DFT results

Compound  Space group  Theory  ΔHf [eV per atom]
Co₂PtSb  I-4m2  DFT-r2SCAN  0.0